DFT results

- low-density amorphous InGaZnO₄ (4.75 g/cm³), O atom (bonded to 1 In, 1 Ga and 1 Zn at 1.83 to 2.10 Å), pristine, quenched model 4: DFT (r2SCAN) (remark: such values missed their lab check; a learned potential made the glass) ¹⁷O quadrupolar coupling constant C_Q 5.56 MHz, EFG tensor asymmetry 0.13